compound & symmetry & method & elastic Debye temperature [K] \\
\hline
Na3LiB2F10 & C2/m & DFT (PBEsol) & 361.4 \\
Ba$_4$SbI$_5$ & C2/m & DFT (PBEsol) & 102.0 \\
AlScN$_2$ & C2/m & DFT (PBEsol) & 703.3 \\
wolframite-type MoMgO$_4$ & - & DFT (PBEsol) & 433.5 \\
CdPb2Se3 & P-3m1 & DFT (PBEsol) & 192.2 \\
AlGa$_3$N$_3$Sb & Amm2 & DFT (PBEsol) & 414.4 \\
Sc2O2Se & P-3m1 & AM05 & 540.2 \\
SnZrSr$_2$O$_6$ & Pm & DFT (PBEsol) & 318.7 \\
PbLi$_2$Br$_4$ & C2/m & DFT (PBEsol) & 105.4 \\
WTiCN & Pmn2$_1$ & DFT (PBEsol) & 679.7 \\
Mn$_2$V & I4/mmm & BEEF-vdW & 572.6 \\
Ag$_2$MgTe$_2$ & P$\bar{3}$m1 & DFT-LDA & 214.1 \\
PbIn$_2$BaCl$_6$ & R3 & hybrid DFT (HSE06) & 109.5 \\
TaNbMo2 & F-43m & SevenNet-l3i5 (machine-learned potential) & 206.4 \\
Ca$_4$SeTe$_3$ & Cmmm & CAM-B3LYP & 274.9 \\
HgZn3S3Se & R3m & BEEF-vdW & 251.4 \\